Ti$_{2}$WNi (Fm$\bar{3}$m, no. 225), Hf substitutional on Ti, 1/16 substitution by SOGGA (remark: doubtful: it includes the strain energy of another functional's geometry) => ΔE$_{sub}$ 0.31 eV
ZrAuGe$_{2}$ (P4/nmm, no. 129), Al substitutional on Ge (next to 4 Ge and 4 Zr), 1/16 substitution by HSE => ΔE$_{sub}$ -0.04 eV